{"formula": "bismuth selenide (BiSe)", "sg": "#12", "xc": "HSE06+D3", "net moment [μB per atom]": 0.00}
{"formula": "Sc3Ti4Ge2N10", "sg": "#2", "xc": "r2SCAN", "net moment [μB per atom]": 0.00}
{"formula": "Ag2GeCl6", "sg": "#162", "xc": "r²SCAN+rVV10", "net moment [μB per atom]": 0.00}
{"formula": "cesium aluminum oxide (Cs8AlO4)", "sg": "#121", "xc": "r2SCAN", "remark": "the magnetic order is undecided", "net moment [μB per atom]": 0.05}
{"formula": "zinc nickel palladium oxide (ZnNiPdO4)", "sg": "#10", "xc": "r²SCAN+U", "net moment [μB per atom]": 0.00}
{"formula": "gadolinium tungsten molybdenum oxide (Gd8W9Mo3O48)", "sg": "#146", "xc": "HSE06", "remark": "the magnetic order is undecided", "net moment [μB per atom]": 0.00}
{"formula": "PbGe5O12", "sg": "#3", "xc": "r2SCAN", "net moment [μB per atom]": 0.00}
{"formula": "nickel silicide (Ni2Si3)", "sg": "#194", "xc": "r2SCAN", "net moment [μB per atom]": 0.00}
{"formula": "Gd2FeIrB4", "sg": "P21/m", "xc": "r²SCAN+rVV10", "remark": "the magnetic order is undecided", "net moment [μB per atom]": 1.58}
{"formula": "cubic spinel Zn2SiO4", "xc": "r2SCAN", "net moment [μB per atom]": 0.00}
{"formula": "yttrium sulfide (YS2)", "sg": "#12", "xc": "r2SCAN", "net moment [μB per atom]": 0.00}
{"formula": "BaGeSi", "sg": "I41md", "xc": "r2SCAN", "net moment [μB per atom]": 0.00}
{"formula": "lithium vanadium sulfide (LiVS2)", "sg": "#157", "xc": "r2SCAN", "remark": "the magnetic order is undecided", "net moment [μB per atom]": 0.50}
{"formula": "lithium titanium nitride (LiTi3N4)", "sg": "#221", "xc": "r2SCAN", "net moment [μB per atom]": 0.00}
{"formula": "thorium titanium oxide (ThTiO4)", "sg": "#141", "xc": "r²SCAN+U", "net moment [μB per atom]": 0.00}
{"formula": "Sr3In4Ga2As6", "sg": "P63mc", "xc": "r2SCAN", "net moment [μB per atom]": 0.00}
{"formula": "lanthanum copper silicide (LaCuSi2)", "sg": "#63", "xc": "r2SCAN", "net moment [μB per atom]": 0.00}
{"formula": "cobalt aluminum germanide (Co6AlGe)", "sg": "#123", "xc": "r2SCAN", "net moment [μB per atom]": 1.15}
{"formula": "VZn2Al", "sg": "P4/mmm", "xc": "r2SCAN", "net moment [μB per atom]": 0.00}
{"formula": "Al6WO12", "sg": "P-1", "xc": "HSE06", "net moment [μB per atom]": 0.00}
{"formula": "TlBi3 intermetallic", "sg": "#229", "xc": "r²SCAN+rVV10", "net moment [μB per atom]": 0.00}
{"formula": "RhPO4", "sg": "#74", "xc": "r2SCAN", "net moment [μB per atom]": 0.00}
{"formula": "GaSnVO5", "sg": "P-1", "xc": "r²SCAN+U", "net moment [μB per atom]": 0.00}
{"formula": "LiPo4Te3", "sg": "#55", "xc": "r²SCAN+rVV10", "net moment [μB per atom]": 0.00}